According to r2SCAN, MgCO3 (P321) has a mean Bader basin volume (Mg) of 4.9 Å³, a mean Bader basin volume (C) of 2.8 Å³ and a mean Bader basin volume (O) of 13.1 Å³.